With r²SCAN molecular dynamics, we obtain for the recoil ejection of F from the surface of Si(100)-(2×1), with one H on each dimer atom, then modified (H replaced by F: 5.1 per nm²) (kick along the outward normal to the F atom, which has 1 F-Si bond to the surface and is outermost, 1.18 nm² cell at 0 K) (remark: not checked against measurements) an outward kinetic energy of the emitted fluorine atom far from the surface, estimated for a recoil of 6.846 eV of 0.17 eV and an outward kinetic energy of the emitted fluorine atom far from the surface, estimated for a recoil of 8.34 eV of 1.96 eV.
With r²SCAN molecular dynamics, we obtain for the recoil ejection of F from the surface of rearranged form of fluorinated β-Ga2O3(010), with terminal F and bridging F (kick along the outward normal to the F atom, which has 1 F-Ga bond to the surface and is outermost, 1.37 nm² cell at 0 K) (remark: not checked against measurements) an outward kinetic energy of the emitted fluorine atom far from the surface, estimated for a recoil of 5.731 eV of 0.18 eV and an outward kinetic energy of the emitted fluorine atom far from the surface, estimated for a recoil of 7.527 eV of 2.11 eV.
Calculations on the recoil ejection of F from the surface of α-quartz SiO2(0001) with 9.7 geminal silanols per nm², then modified (added HF: 0.7 per nm²) (momentum imparted along the outward normal to F lying 2.44 Å below the uppermost atom and held to the surface by 1 F-Si bond, 1.44 nm² surface cell at 0 K) with r²SCAN molecular dynamics (remark: not checked against measurements) yield an outward kinetic energy of the emitted fluorine atom far from the surface, estimated for a recoil of 10.22 eV of 0.21 eV.